| Crystal | Space group | Theory | Result |
|---|---|---|---|
| monoclinic C<sub>8</sub>H<sub>2</sub>ClIN<sub>2</sub>S<sub>2</sub>Se<sub>2</sub> | Pc | r2SCAN+rVV10 | mean Bader charge (Cl) -0.19 e |
| tetragonal BSiTa<sub>4</sub> | P4/mcc | r²SCAN | mean Bader charge (Ta) 0.70 e; mean Bader charge (Si) -1.24 e; mean Bader charge (B) -1.54 e |
| tetragonal CaLa<sub>2</sub>Sb<sub>2</sub> | P4/mbm | r2SCAN+rVV10 | mean Bader charge (La) 1.32 e; mean Bader charge (Sb) -1.77 e |
| orthorhombic LaNi | Cmcm | r²SCAN | mean Bader charge (La) 1.13 e; mean Bader charge (Ni) -1.13 e |
| orthorhombic AlMgS<sub>4</sub>V | Imma | r²SCAN | mean Bader charge (Mg) 1.68 e; mean Bader charge (Al) 2.37 e; mean Bader charge (V) 1.58 e; mean Bader charge (S) -1.40 e |
| orthorhombic Co<sub>6</sub>Mn<sub>5</sub>Mo | Immm | r²SCAN | mean Bader charge (Mo) 0.50 e; mean Bader charge (Mn) 0.48 e; mean Bader charge (Co) -0.48 e |
| Mn2Ni9Al | P4/mmm | r²SCAN | mean Bader charge (Mn) 0.68 e; mean Bader charge (Ni) -0.38 e; mean Bader charge (Al) 2.04 e |
| tetragonal FePd<sub>9</sub>Ta<sub>2</sub> | P4/mmm | r²SCAN | mean Bader charge (Ta) 1.61 e; mean Bader charge (Fe) 0.73 e; mean Bader charge (Pd) -0.44 e |
| Zr6PtAs2 | P-62m | r²SCAN | mean Bader charge (Zr) 1.06 e; mean Bader charge (Pt) -2.59 e; mean Bader charge (As) -1.89 e |
| tetragonal Ga<sub>5</sub>IrRu<sub>4</sub> | P4/mmm | r²SCAN | mean Bader charge (Ru) -0.57 e; mean Bader charge (Ir) -0.90 e; mean Bader charge (Ga) 0.63 e |
| tetragonal Co<sub>2</sub>PdPt<sub>3</sub> | P4/mmm | r²SCAN | mean Bader charge (Co) 0.62 e; mean Bader charge (Pd) 0.07 e; mean Bader charge (Pt) -0.43 e |
| orthorhombic BrORb<sub>3</sub> | Pnma | r2SCAN+rVV10 | mean Bader charge (Rb) 0.77 e; mean Bader charge (O) -1.49 e; mean Bader charge (Br) -0.84 e |
| Na2SnGeO5 | P4/nmm | r²SCAN | mean Bader charge (Na) 0.88 e; mean Bader charge (Sn) 2.47 e; mean Bader charge (Ge) 2.47 e; mean Bader charge (O) -1.34 e |
| Ta6Mo5Si | Immm | r²SCAN | mean Bader charge (Ta) 0.64 e; mean Bader charge (Mo) -0.56 e; mean Bader charge (Si) -1.05 e |
| rhombohedral CsCuF<sub>6</sub> | R-3m | r²SCAN | mean Bader charge (Cs) 0.99 e; mean Bader charge (Cu) 1.93 e; mean Bader charge (F) -0.49 e |
| trigonal As<sub>7</sub>Ba<sub>2</sub>Pd<sub>12</sub> | P-3 | r²SCAN | mean Bader charge (Ba) 1.27 e; mean Bader charge (Pd) -0.14 e; mean Bader charge (As) -0.12 e |
| orthorhombic CaSr<sub>5</sub> | Amm2 | r²SCAN | mean Bader charge (Ca) -0.70 e |
| tetragonal Hf<sub>9</sub>Ni<sub>11</sub> | I4/m | r²SCAN | mean Bader charge (Hf) 1.51 e; mean Bader charge (Ni) -1.23 e |
| tetragonal Ba<sub>2</sub>CuGe<sub>3</sub>Pd<sub>4</sub> | P-4m2 | r²SCAN | mean Bader charge (Ba) 1.27 e; mean Bader charge (Pd) -0.61 e; mean Bader charge (Cu) 0.02 e; mean Bader charge (Ge) -0.04 e |
| triclinic MnNb<sub>4</sub>O<sub>12</sub> | P1 | r2SCAN+U | mean Bader charge (Mn) 2.00 e; mean Bader charge (Nb) 2.88 e; mean Bader charge (O) -1.13 e |
| triclinic CuFe<sub>3</sub>Mn<sub>2</sub>O<sub>24</sub>P<sub>6</sub> | P1 | r2SCAN+U | mean Bader charge (Cu) 1.56 e; mean Bader charge (Mn) 1.94 e; mean Bader charge (Fe) 2.04 e; mean Bader charge (P) 3.90 e; mean Bader charge (O) -1.46 e |
| C6H6MnO6S | Pnma | r2SCAN+rVV10 | mean Bader charge (Mn) 1.62 e; mean Bader charge (H) 0.46 e; mean Bader charge (C) 0.49 e; mean Bader charge (O) -1.28 e; mean Bader charge (S) 0.38 e |
| orthorhombic Cl<sub>7</sub>Cu<sub>4</sub>Rb | Pmn2<sub>1</sub> | r2SCAN+U+rVV10 | mean Bader charge (Rb) 0.89 e; mean Bader charge (Cu) 0.81 e; mean Bader charge (Cl) -0.59 e |
| monoclinic Cu<sub>5</sub>O<sub>12</sub>P<sub>2</sub> | P2<sub>1</sub>/c | r²SCAN | mean Bader charge (Cu) 1.36 e; mean Bader charge (P) 3.86 e; mean Bader charge (O) -1.21 e |